DFT results

Ti$_3$Sb (#223), -2.4% biaxial strain in the (001) plane / r2SCAN / volumetric mass density: 6.441 g cm⁻³ / mean distance to the closest neighbouring atom: 2.625 Å / d$_{min}$(Ti–first shell): 2.501 Å / longest Ti bond length in the first coordination shell: 3.217 Å / (001) out-of-plane strain: 1.738 %
W$_2$Pt$_5$Ge$_3$Si$_5$ (#160) / PBEsol / volumetric mass density: 12.31 g cm⁻³ / mean distance to the closest neighbouring atom: 2.530 Å / a-axis lattice constant: 3.002 Å / c lattice constant: 88.19 Å / mean first-shell distance ⟨R⟩ for the W site: 2.673 Å
MnRh$_2$Cd$_4$ (#123) / r2SCAN (remark: doubtful: two programs disagree under PBEsol) / volumetric mass density: 9.082 g cm⁻³
Fe$_3$Se$_4$ (#227) / r2SCAN (remark: not the ground state) / volumetric mass density: 5.661 g cm⁻³ / a-axis lattice constant: 10.43 Å / mean first-shell distance ⟨R⟩ for the Fe site: 2.497 Å; vs measured: Fe3Se4 (monoclinic, pseudo NiAs type, C2/m): density = 6.52 g/cm³ (powder, 293 K, X-ray density from cell, neutron diffraction)
Mo$_2$WN (#194) / r2SCAN / volumetric mass density: 12.28 g cm⁻³ / mean distance to the closest neighbouring atom: 2.309 Å / a-axis lattice constant: 2.839 Å / c lattice constant: 15.10 Å / average distance from the W site to its 12 nearest neighbors: 2.877 Å
Zr$_3$PO (#148), R-3 order with 62% unlike pairs / r2SCAN / volumetric mass density: 6.086 g cm⁻³ / mean distance to the closest neighbouring atom: 2.373 Å / a-axis lattice constant: 5.949 Å / c lattice constant: 34.25 Å
Ti$_4$In$_2$Sn$_5$Ge (#8) / r2SCAN / volumetric mass density: 7.381 g cm⁻³ / mean distance to the closest neighbouring atom: 2.850 Å / a-axis lattice constant: 7.972 Å / b: 8.134 Å / c lattice constant: 7.804 Å / lattice angle β of the conventional cell: 104.8 degrees
HfZr$_4$Hg (#123) / PBEsol / volumetric mass density: 9.513 g cm⁻³ / mean distance to the closest neighbouring atom: 3.098 Å / a-axis lattice constant: 3.137 Å / c lattice constant: 13.20 Å / average distance from the Hg site to its 12 nearest neighbors: 3.101 Å
HgZn$_2$Te$_3$ (#8), Cm order / HSE06 / volumetric mass density: 6.374 g cm⁻³ / mean distance to the closest neighbouring atom: 2.686 Å / a-axis lattice constant: 7.692 Å / b: 13.33 Å / c lattice constant: 7.696 Å / lattice angle β of the conventional cell: 109.5 degrees
ordered AlTe$_{0.5}$Se$_{0.5}$ (#156) / HSE06+D3 / volumetric mass density: 3.812 g cm⁻³ / mean distance to the closest neighbouring atom: 2.542 Å / a-axis lattice constant: 3.905 Å / c lattice constant: 34.37 Å / average distance from the Al site to its 4 nearest neighbors: 2.558 Å
Mg$_4$HgS$_2$Te$_3$ (#8) / HSE06 / volumetric mass density: 4.225 g cm⁻³ / mean distance to the closest neighbouring atom: 2.570 Å / a-axis lattice constant: 22.68 Å / b: 4.375 Å / c lattice constant: 6.125 Å / lattice angle β of the conventional cell: 105.6 degrees
TlInAl$_2$Po$_4$ (#125) / HSE06 / volumetric mass density: 7.535 g cm⁻³ / mean distance to the closest neighbouring atom: 2.922 Å / a-axis lattice constant: 8.758 Å / c lattice constant: 6.948 Å
TiMo (#129) / r2SCAN / volumetric mass density: 7.405 g cm⁻³ / mean distance to the closest neighbouring atom: 2.712 Å / a-axis lattice constant: 3.144 Å / c lattice constant: 6.524 Å / average distance from the Ti site to its 8 nearest neighbors: 2.806 Å
Ca$_3$PSb (#59) / HSE06 / volumetric mass density: 3.121 g cm⁻³ / mean distance to the closest neighbouring atom: 2.944 Å / a-axis lattice constant: 4.503 Å / b: 7.134 Å / c lattice constant: 9.040 Å / average distance from the Ca site to its 3 nearest neighbors: 2.964 Å
NbPtCo2 (Amm2) / PBEsol / volumetric mass density: 13.01 g cm⁻³ / mean distance to the closest neighbouring atom: 2.558 Å / a-axis lattice constant: 4.227 Å / b: 5.290 Å / c lattice constant: 9.270 Å / average distance from the Pt site to its 12 nearest neighbors: 2.644 Å
GeO (#62) / r2SCAN+rVV10 / volumetric mass density: 4.803 g cm⁻³ / mean distance to the closest neighbouring atom: 1.920 Å / a-axis lattice constant: 8.947 Å / b: 2.980 Å / c lattice constant: 4.597 Å / average distance from the Ge site to its 3 nearest neighbors: 1.935 Å
WTiTa$_2$O$_8$ (#8) / r2SCAN / volumetric mass density: 7.825 g cm⁻³ / mean distance to the closest neighbouring atom: 1.907 Å / a-axis lattice constant: 12.59 Å / b: 3.926 Å / c lattice constant: 6.653 Å / lattice angle β of the conventional cell: 111.3 degrees
Hg$_6$S$_4$SeTe (#156) / r2SCAN / volumetric mass density: 7.539 g cm⁻³ / mean distance to the closest neighbouring atom: 2.601 Å / a-axis lattice constant: 4.299 Å / c lattice constant: 21.17 Å / average distance from the Hg site to its 4 nearest neighbors: 2.641 Å
AuNbN$_2$ (#166) / HSE06 / volumetric mass density: 9.969 g cm⁻³ / mean distance to the closest neighbouring atom: 2.061 Å / a-axis lattice constant: 3.145 Å / c lattice constant: 18.54 Å / average distance from the Au site to its 2 nearest neighbors: 2.051 Å
Ta$_2$WS$_2$Se$_4$ (#156) / r2SCAN+D3(BJ) / volumetric mass density: 8.031 g cm⁻³ / mean distance to the closest neighbouring atom: 2.531 Å / a-axis lattice constant: 3.353 Å / c lattice constant: 19.66 Å / average distance from the W site to its 6 nearest neighbors: 2.451 Å
NbRuCo$_2$ (#38) / PBEsol / volumetric mass density: 10.32 g cm⁻³ / mean distance to the closest neighbouring atom: 2.525 Å / a-axis lattice constant: 4.192 Å / b: 5.265 Å / c lattice constant: 9.095 Å / average distance from the Ru site to its 12 nearest neighbors: 2.608 Å
Ti$_3$Fe$_2$Co (#8) / PBEsol / volumetric mass density: 6.764 g cm⁻³ / mean distance to the closest neighbouring atom: 2.484 Å / a-axis lattice constant: 9.456 Å / b: 2.989 Å / c lattice constant: 5.753 Å / lattice angle β of the conventional cell: 108.4 degrees
Cs$_2$LiCoF$_6$ (#164) / PBEsol / volumetric mass density: 4.474 g cm⁻³ / mean distance to the closest neighbouring atom: 2.169 Å / a-axis lattice constant: 6.175 Å / c lattice constant: 5.010 Å / average distance from the Co site to its 6 nearest neighbors: 1.923 Å
Pd$_3$SeS$_3$Te$_2$ (#156) / r2SCAN+D3(BJ) / volumetric mass density: 7.034 g cm⁻³ / mean distance to the closest neighbouring atom: 2.518 Å / a-axis lattice constant: 3.765 Å / c lattice constant: 14.42 Å / average distance from the Pd site to its 6 nearest neighbors: 2.530 Å